Computed values

vacuum-separated Hf₀.₅Zr₀.₅O₂ (111) slab containing 5 cation layers and constructed from the monoclinic structure (space group P21/c), interleaved Hf and Zr planes, both faces modified with 2 NH-for-O replacement(s) each per 49 Å² cell | r²SCAN+rVV10 (remark: not checked against measurements) | average Bader charge per cation in cation layer 1 from each surface, both sides averaged 2.58 e | average Bader charge per cation in cation layer 2 from each surface, both sides averaged 2.66 e | average Bader charge per cation in cation layer 3 from each surface, both sides averaged 2.66 e
Li5Sn2 [R-3m], r2SCAN structure | LAK + Boltzmann transport with a constant mean free path (remark: the same calculation in r2SCAN missed its lab check) | low-field Hall coefficient R_0 for H ∥ a at T = 295 K 2.76 ×10⁻¹⁰ m³/C | weak-field ordinary Hall constant at 295 K for a c-axis field (positive if hole-like) 2.24 ×10⁻¹⁰ m³/C | low-field ordinary Hall constant at 295 K, averaged over field directions (positive if hole-like) 2.59 ×10⁻¹⁰ m³/C
amorphous In-Ga-Zn-O (In:Ga:Zn = 2:2:1), O atom (bonded to 1 In, 1 Ga and 1 Zn; 3.71 Å from the defect) at interstitial H (charge -1; as H on metal; nearest metals Zn at 1.6 Å, In at 2.1 Å, Ga at 2.7 Å, In at 2.8 Å and In at 3.3 Å) | DFT-r2SCAN (remark: such values missed their lab check; a learned potential made the glass; usually not the lowest form at this charge; includes a lasting rearrangement of the glass) | nuclear quadrupole coupling constant C_Q of ¹⁷O 6.18 MHz | asymmetry parameter η of the electric field gradient tensor 0.35
hydrogenated amorphous silicon nitride (SiN:H) with 20% H (modelled as Si44N62H26), reaction Si-N + H2 → Si-H + H-N of one molecule with one Si-N bond, at one 1.71 Å bond picked as typical, with the attacked Si bonded to 4 N, and the leaving N to 3 Si at angles of 111° and 131° to the bond | PBE0-D3(BJ) on r²SCAN+rVV10 geometries (remark: the glass is a bond-switching model; the highest of 2 saddles; the attacked bond doesn't fully break) | calculated Γ-point band gap of the cell at the transition state 5.69 eV
HfO2/SiO2 on Si(110), O atom (bonded to 3 Hf at 2.08 to 2.21 Å; 0.8 Å into the amorphous HfO2 from the SiO2/HfO2 interface nearest the channel's lower face) in a stack | r²SCAN ΔSCF on HSE06 geometries (remark: atoms' shifts narrowly missed their lab check; one small model of the interface; includes this model's interface dipole) | O 1s core-level shift (CLS) from the average BE inside the amorphous SiO₂ covering the channel's upper face -1.51 eV
the reaction CH2CH* → C2H2* + H* on Al/Ir-terminated IrAl(110) | RPBE//rev-vdW-DF2 | transition-state energy relative to the adsorbed reactant 0.58 eV
gaseous thiophene | B2GP-PLYP-D3(BJ)//ωB97X-D3(BJ) | VIE 9.02 eV | IE_ad 8.76 eV
α-Al2O3 [R-3c], Ga on Al's site next to interstitial H, charge +1 | DFT-r2SCAN | average Bader charge of 2 O atoms 2.6 Å from the defect center (lower-valued of 2 types at that distance) -1.67 e | Bader charge on a single O atom at 2.6 Å from the defect centre, the higher of 2 distinct values there -1.56 e | q_Bader(Al) for one atom 2.7 Å from the defect center 2.52 e | q_Bader(O) for one atom 3.2 Å from the defect center -1.56 e | average net Bader charge of 2 oxygen atoms at a distance of 3.4 Å from the defect centre -1.68 e | q_Bader(Al) for one atom 3.8 Å from the defect center 2.52 e
*CH₃CH₂OH → *CH₂CH₂OH + *H over Cu(111) | optB88-vdW//rev-vdW-DF2 (remark: the same calculation in rev-vdW-DF2 missed its lab check) | transition-state energy relative to the adsorbed reactant 1.54 eV | transition-state energy relative to the gas-phase reactant 0.99 eV
non-crystalline Ga-Zn oxide of metal composition Ga:Zn = 1:1, O atom (of a hydroxyl; neighbours Ga at 1.90 Å (which has 3 O), Zn at 1.96 Å (4 O); H at 1.008 Å; 1.01 Å from the defect) at interstitial H (charge -1; as a hydroxyl; nearest metals Ga at 2.2 Å, Ga at 2.4 Å, Zn at 2.4 Å, Zn at 2.6 Å and Zn at 2.7 Å) | DFT-r2SCAN (remark: not checked against measurements; a learned potential made the glass; metals trap two of the electrons, and in HSE06 such forms are almost never as stable as charge +1; includes a lasting rearrangement of the glass; without the cell's charged background, about 0.2 eV higher per unit of positive charge; with the core hole its sign may differ) | initial-state O 1s core-level binding energy shift relative to the O average in the defect-free film -0.03 eV | defect-induced initial-state shift in the O 1s binding energy of the same atom 0.53 eV
reaction TiH(N(CH3)2)2Cl* + H* → Ti(N(CH3)2)2Cl* + H2* on Al-terminated γ-TiAl(110) | harmonic transition-state theory on optB88-vdW//rev-vdW-DF2 (remark: the same calculation in rev-vdW-DF2 missed its lab check on barriers; the saddle is only one stage's, and another may be higher; DFT didn't follow the whole path) | common logarithm of the rate constant of the forward reaction in s⁻¹ per site, at 200 °C and unit coverages -2.3 | common logarithm of the rate constant of the forward reaction in s⁻¹ per site, at 300 °C and unit coverages 0.2 | common logarithm of the rate constant of the forward reaction in s⁻¹ per site, at 400 °C and unit coverages 2.0 | log10 of the reverse rate constant in s⁻¹ at 300 °C, per site at unit coverages 5.0
polar orthorhombic (Pca21) Hf0.25Zr0.75O2 with uncompensated vacancies on 4.69% of the O sites, stress-free, one quasi-random Zr24Hf8O61 cell, single domain, axis 1 the long one and 3 along the polarization as counted from fluorite | DFT-HSE06 (remark: not checked against measurements) | 33 component of the piezoelectric stress tensor e -1.82 C/m² | 31 component of the piezoelectric stress tensor e -1.65 C/m² | 32 component of the piezoelectric stress tensor e -1.60 C/m² | 15 component of the piezoelectric stress tensor e -0.26 C/m² | 24 component of the piezoelectric stress tensor e 0.61 C/m²
aqueous [RuF(OH)3(H2O)2]⁻, octahedral, doublet | ωB97M-V/SMD//B3LYP-D4 with no outer waters | E_HOMO -7.805 eV | lowest virtual orbital energy ε_L (possibly a diffuse state) 0.722 eV | ΔG_solv (implicit solvent) -414.6 kJ mol⁻¹ | molecular dipole moment referenced to the center of mass 11.25 D
cleavage of chlorine from surface-bound SiCl₂I₂, with SiClI₂ and Cl both staying adsorbed, on TaSi₂(101̄2) terminated by silicon | harmonic transition-state theory on RPBE//rev-vdW-DF2 (remark: the reactant is unbound in this method, so this means little) | log10 of the forward rate constant in s⁻¹ at 200 °C 6.8 | log10 of the forward rate constant in s⁻¹ at 300 °C 7.8 | log10 of the forward rate constant in s⁻¹ at 400 °C 8.4
AlN [P63mc], recoiling Al atom, wurtzite structure, bonded to 4 N, 192-atom cell at 0 K, kicked along [-0.51 0.89 -0.38 -1], 42° from pointing at a bonded neighbour, on a line that passes 0.5 Å from the N atom 4.3 Å ahead | r²SCAN molecular dynamics (remark: not checked against measurements) | stored defect energy after relaxation (51.4 eV PKA) 11.64 eV
m-hafnia, chromium substituting for hafnium (CrHf), best-case growth conditions for incorporation, μ_Cr = -4.49 eV and μ_Hf = -9.21 eV with the elemental standard states as zero | r²SCAN with HSE06 band edges (remark: not checked against measurements) | energy of formation for net charge +2 with the electron chemical potential at the VBM -0.36 eV | energy of formation for net charge +1 with the electron chemical potential at the VBM 0.41 eV | energy of formation for net charge 0 with the electron chemical potential at the VBM 1.54 eV | energy of formation for net charge -1 with the electron chemical potential at the VBM 3.33 eV | energy of formation for net charge -2 with the electron chemical potential at the VBM 8.01 eV | formation energy with the Fermi level at midgap 0.49 eV
gas-phase reaction Ru(acac)3 → Ru(CH3C(O)CHCO)(acac)2 + CH3, acac: acetylacetonate | a collision-limit estimate on ωB97M-V//PBE0-D3(BJ) with Lindemann falloff (remark: not checked against measurements) | lg(k_upper / s⁻¹) at 300 °C, 100 Pa of N₂ -6.1
surface reaction HCl(ads) → Cl(ads) + H(ads) on Ni/Si-terminated NiSi(111) | rev-vdW-DF2 (remark: not checked against measurements) | reaction energy at infinite separation of the adsorbed species -1.89 eV
Al₂O₃ on GaAs(001) (Ga-term.), O atom (bonded to 3 Al at 1.78 to 1.87 Å; 6.0 Å into the amorphous Al2O3 from the interface) in a stack | r²SCAN ΔSCF on HSE06 geometries (remark: atoms' shifts narrowly missed their lab check; one small model of the interface) | O 1s CLS vs. mean BE inside a-Al₂O₃ 0.45 eV
amorphous SiO2 with 4.1 OH per nm², reaction O-[C3H9Si]* + Ru(EtCp)(dmpd) → O-Ru(EtCp)* + [C3H9Si]dmpd (Ru(EtCp)(dmpd) = (2,4-dimethylpentadienyl)(ethylcyclopentadienyl)ruthenium) at a full inhibitor layer of (dimethylamino)trimethylsilane (bound by SiMe3(NMe2) + H* → SiC3H9* + C2H7N; 2.8 per nm²), 1.45 nm² cell | HSE06-D3(BJ)//r²SCAN+rVV10 (remark: not checked against measurements; from a constrained structure, not a true saddle; one patch of a glass that a learned potential made; the slab has a lower form) | E_TS relative to the separated reactants 3.60 eV | activation energy from the adsorbed state 4.21 eV
gaseous ZnEt(CF3), name: ethyl(trifluoromethyl)zinc | r²SCAN-D4//ωB97X-D3(BJ) (remark: not checked against measurements) | IE_ad 8.83 eV | adiabatic electron affinity 0.28 eV | vertical detachment energy of the anion 1.22 eV
pristine W(110), C atom (in C6H15NSi; bonded to H, N and 2 C; one of 2 alike) of reacted SiH3(NiPr2) (split into C6H16NSi (on W) and H (on W)), θ = 0.88 nm⁻² | PBEsol ΔSCF on r²SCAN+rVV10 geometries (remark: its lab check passed, but had no case like this; other products may be lower) | E_B(C 1s) (E_F = 0, calibrated to one experimental line) 285.73 eV
chlorine-covered germanium (001) 2×1 surface, reaction SiH4(g) + Cl* → SiH3* + HCl(g) (exchange with a surface group; the two bonds swap partners) at a surface Ge atom, 2.56 nm² surface cell | transition-state theory on RPBE//r²SCAN+rVV10 (remark: not checked against measurements) | log10 of the rate in s⁻¹ per unoccupied site for gas-phase reactant at 1 Torr crossing the barrier at 300 °C -16.1 | log10 of the rate in s⁻¹ per unoccupied site for gas-phase reactant at 1 Torr crossing the barrier at 400 °C -13.2 | log10 of the rate in s⁻¹ per unoccupied site for gas-phase reactant at 1 Torr crossing the barrier at 500 °C -11.1
monoclinic HfO₂ (P21/c) alloyed with Gd and Nb at 6.25% and 6.25% of the metal sites, respectively, zero stress, one Hf₂₈Gd₂Nb₂O₆₄ special quasirandom structure (SQS) | r²SCAN+rVV10 | monoclinic cell angle 99.1 degrees | cell volume per cation 34.53 Å3